DFT results

Ti2MnIn (P4/mmm, No. 123) by DFT (LDA) (remark: doubtful: it includes the strain energy of another functional's geometry) -> E_form -0.29 eV per atom
La2AuCu4Si3 (C222, No. 21), substitutional germanium impurity at the silicon site (5-fold site), 1 in 9 by DFT-r2SCAN -> energy of substitution -0.05 eV
sodium manganese trichloride (R-3, No. 148), (10-11) surface plane, 5.4 Å film by HSE12s -> valence band maximum below the vacuum level 7.23 eV
Pd4Se (P-421c) by DFT-PBEsol -> E_form -0.17 eV per atom